Crystal, Space group, Case, Functional, Result
orthorhombic WCr, Imma, -, HSE06 hybrid DFT, electronic DOS in a window of about ±0.2 eV centered on the Fermi energy 0.366 states/eV per atom; ⟨vF⟩ 7.283 10⁵ m/s
(101) tetragonal Nb4NiP surface, P4/mcc, film 3.8 angstroms in thickness, HSE06 hybrid DFT, electronic DOS in a window of about ±0.2 eV centered on the Fermi energy 0.672 states/eV per atom
triclinic antimony phosphide, P-1, "nanosheet, 1 monolayer", rVV10, electronic DOS in a window of about ±0.2 eV centered on the Fermi energy 0.128 states/eV per atom
CrRh3, P-6m2, "(11-20) surface, 5.3 Å film", HSE03, electronic DOS in a window of about ±0.2 eV centered on the Fermi energy 1.018 states/eV per atom
As3Se4, R-3m, "sheet, 1 layer", DFT-LDA, electronic DOS in a window of about ±0.2 eV centered on the Fermi energy 0.391 states/eV per atom
TiNbO4, -, "(110) film, about 7 Å thick ({100} on the underlying tetragonal axes)", TM, electronic DOS in a window of about ±0.2 eV centered on the Fermi energy 0.280 states/eV per atom
trigonal IrCu3Al6, P3m1, -, DFT-LDA, electronic DOS in a window of about ±0.2 eV centered on the Fermi energy 0.184 states/eV per atom
TiPtAu, -, "(001) film, about 8 Å thick (on the ordered crystal's own axes), with Zn for the outermost Au", BEEF-vdW, electronic DOS in a window of about ±0.2 eV centered on the Fermi energy 0.702 states/eV per atom
(11-20) rhombohedral BaPdZnAl surface, R3m, film 6.5 angstroms in thickness, HSE06 hybrid DFT, electronic DOS in a window of about ±0.2 eV centered on the Fermi energy 0.349 states/eV per atom
(010) monoclinic WMoSiGe3 surface, Cm, film 9.8 angstroms in thickness, r2SCAN+SOC, electronic DOS in a window of about ±0.2 eV centered on the Fermi energy 0.534 states/eV per atom
Pd2AuSi4, R-3m, "(10-11) surface, 10.0 Å film", TM, electronic DOS in a window of about ±0.2 eV centered on the Fermi energy 0.320 states/eV per atom
(100) monoclinic LaGa3 surface, C2/m, film 10.9 angstroms in thickness, r2SCAN+SOC, electronic DOS in a window of about ±0.2 eV centered on the Fermi energy 0.337 states/eV per atom
ZrTaC, -, "film with its surfaces parallel to the (110) planes, thickness ≈ 9 Å, indices referred to the ordered cell, B substituted for the outermost C", r2SCAN meta-GGA, electronic DOS in a window of about ±0.2 eV centered on the Fermi energy 0.579 states/eV per atom
monoclinic Zr3TiSe2Te6, P2/m, "nanosheet, 2 ML", HSE06+D3(BJ), electronic DOS in a window of about ±0.2 eV centered on the Fermi energy 0.130 states/eV per atom
Au2Ag3, R-3m, "(0001) surface, 11.8 Å film", r2SCAN meta-GGA, electronic DOS in a window of about ±0.2 eV centered on the Fermi energy 0.273 states/eV per atom
tetragonal SrPdMnGe2, I-4m2, -, rev-vdW-DF2, electronic DOS in a window of about ±0.2 eV centered on the Fermi energy 0.543 states/eV per atom; spin polarisation near the Fermi level 14.25 %; highest spin magnetic moment among all atomic sites 3.052 μB